DFT results

## ordered Pd4Te0.5S0.5 (#81), [110]–[001] shear strain: +4.5%
PET-OMAD-S (machine-learned potential) results
energy relative to the unstrained cell: 3.405 meV/atom
shear stress: 1.458 GPa

## RuIr (#164), -1% equibiaxial strain in (0001)
MACE-MPA-0 (machine-learned potential) results
energy relative to the unstrained cell: 7.481 meV/atom
mean in-plane stress, positive in tension: -8.700 GPa

## orthorhombic copper cadmium germanium sulfide, +1% biaxial strain parallel to (010), zero out-of-plane strain
PBEsol results
energy relative to the unstrained cell: 1.992 meV/atom
mean in-plane stress, positive in tension: 1.791 GPa

## NaSrRhF6 (#149), +1.6% equibiaxial strain in (0001)
r2SCAN results
energy relative to the unstrained cell: 1.260 meV/atom
mean in-plane stress, positive in tension: 0.937 GPa

## gray arsenic, [11-20] axis strained by +4.5%, remaining dimensions unchanged
r2SCAN+D3(BJ) results
energy relative to the unstrained cell: 18.23 meV/atom
uniaxial stress, positive in tension: 5.797 GPa

## ordered W0.5Mo0.5S0.5SeTe0.5 (#156), +2% biaxial strain parallel to (0001), zero out-of-plane strain
r2SCAN+D3(BJ) results
energy relative to the unstrained cell: 11.03 meV/atom
mean in-plane stress, positive in tension: 4.173 GPa

## RbScGaF7 (#38), [001] axis strained uniaxially by +1.2%
PBEsol results
energy relative to the unstrained cell: 0.304 meV/atom
uniaxial stress, positive in tension: 1.040 GPa

## Co2C (dicobalt carbide) (#58), [001] axis strained uniaxially by +0.8%
SevenNet-l3i5 (machine-learned potential) results
energy relative to the unstrained cell: 0.343 meV/atom
uniaxial stress, positive in tension: 1.510 GPa

## TaWMo2C4 (#156), +2% biaxial strain parallel to (0001), zero out-of-plane strain
MACE-MPA-0 (machine-learned potential) results
energy relative to the unstrained cell: 21.59 meV/atom
mean in-plane stress, positive in tension: 15.60 GPa

## TiAl2 (I41/amd), +2% biaxial strain in the (001) plane
PET-OMAD-S (machine-learned potential) results
energy relative to the unstrained cell: 7.852 meV/atom
mean in-plane stress, positive in tension: 3.922 GPa

## Cd3Hg2ZnTe6 (#156), +1.6% equibiaxial strain in (0001)
PBEsol results
energy relative to the unstrained cell: 3.751 meV/atom
mean in-plane stress, positive in tension: 1.177 GPa

## Be2Cd3SSe4 (#119), +3% biaxial strain parallel to (001), zero out-of-plane strain
PET-OMat-S+D3(BJ) (machine-learned potential) results
energy relative to the unstrained cell: 15.06 meV/atom
mean in-plane stress, positive in tension: 3.351 GPa

## La4NiPt3Sn2 (#8), +2% equibiaxial strain in (010)
SevenNet-l3i5 (machine-learned potential) results
remark: doubtful: it relaxed to a cell whose proportions differ from the given one's by over 8%
energy relative to the unstrained cell: 5.154 meV/atom
mean in-plane stress, positive in tension: 1.715 GPa

## ZrTe5 (zirconium pentatelluride) (#63), [001]–[010] shear strain: +1.5%
rev-vdW-DF2 results
energy relative to the unstrained cell: 0.037 meV/atom
shear stress: 0.026 GPa

## ScZn3AlO6 (#160), -2.25% biaxial strain parallel to (11-20), zero out-of-plane strain
PBEsol results
energy relative to the unstrained cell: 15.72 meV/atom
mean in-plane stress, positive in tension: -9.574 GPa

## BaHfSb2O8 (#12), -0.75% equibiaxial strain in (001)
PBEsol results
energy relative to the unstrained cell: 0.733 meV/atom
mean in-plane stress, positive in tension: -0.707 GPa

## NbAs (niobium arsenide) (#109), [001]–[110] shear strain: +2.25%
WC results
energy relative to the unstrained cell: 1.914 meV/atom
shear stress: 1.808 GPa

## ordered Mo0.5W0.5O3 (#99), -3% biaxial strain parallel to (001), zero out-of-plane strain
PET-MAD-S 1.6 (machine-learned potential) results
energy relative to the unstrained cell: 35.26 meV/atom
mean in-plane stress, positive in tension: -14.10 GPa

## GeAs2Te4 (#166), -0.5% equibiaxial strain in (0001)
r2SCAN+rVV10 results
energy relative to the unstrained cell: 0.442 meV/atom
mean in-plane stress, positive in tension: -0.526 GPa

## Lu2Cr2C3 (#12), -0.8% equibiaxial strain in (100)
r2SCAN results
energy relative to the unstrained cell: 1.467 meV/atom
mean in-plane stress, positive in tension: -2.098 GPa

## HfSn4S8Se2 (#12), +3% equibiaxial strain in (001)
rev-vdW-DF2 results
energy relative to the unstrained cell: 8.847 meV/atom
mean in-plane stress, positive in tension: 1.899 GPa

## InSe (indium monoselenide) (#12), [100] axis strained uniaxially by +1%
rVV10 results
remark: doubtful: it relaxed to a cell whose proportions differ from the given one's by over 8%
energy relative to the unstrained cell: 0.530 meV/atom
uniaxial stress, positive in tension: 0.613 GPa

## La3NbO7 (#63), [001]–[100] shear strain: +1.2%
r2SCAN results
energy relative to the unstrained cell: 0.613 meV/atom
shear stress: 1.091 GPa

## C4H10N2S4 (#14), [010]–[001] shear strain: +1.5%
rVV10 results
energy relative to the unstrained cell: 0.151 meV/atom
shear stress: 0.265 GPa

## NaSbS2 (sodium antimony disulfide) (#12), +3% equibiaxial strain in (001)
PET-OMAD-S (machine-learned potential) results
energy relative to the unstrained cell: 10.62 meV/atom
mean in-plane stress, positive in tension: 2.375 GPa

## ordered Cd0.25Zn0.75O (#115), -0.75% equibiaxial strain in (001)
WC results
energy relative to the unstrained cell: 0.376 meV/atom
mean in-plane stress, positive in tension: -0.634 GPa

## ordered Pb3Cd2Se2Te0.5S2.5 (#6), [100] axis strained uniaxially by -4.5%
SevenNet-0 (machine-learned potential) results
energy relative to the unstrained cell: 6.423 meV/atom
uniaxial stress, positive in tension: -1.609 GPa

## HfZrTiNi4As3P (#6), +1% equibiaxial strain in (001)
r2SCAN results
energy relative to the unstrained cell: 2.272 meV/atom
mean in-plane stress, positive in tension: 2.499 GPa

## BiSe2 (C2/m), -3.6% uniaxial strain along [010]
GFN1-xTB (tight binding) results
energy relative to the unstrained cell: 5.921 meV/atom
uniaxial stress, positive in tension: -2.321 GPa

## α-niobium dioxide, -0.5% equibiaxial strain in (001)
rev-vdW-DF2 results
energy relative to the unstrained cell: 0.585 meV/atom
mean in-plane stress, positive in tension: -1.666 GPa

## orthorhombic tridymite (SiO2) (C2221), -1% uniaxial strain along [100]
Tersoff (force field) results
energy relative to the unstrained cell: 0.336 meV/atom
uniaxial stress, positive in tension: -0.690 GPa

## C24H56BiI9N4 (#2), [010] axis strained by +3%, remaining dimensions unchanged
PBEsol results
energy relative to the unstrained cell: 0.201 meV/atom
uniaxial stress, positive in tension: 0.188 GPa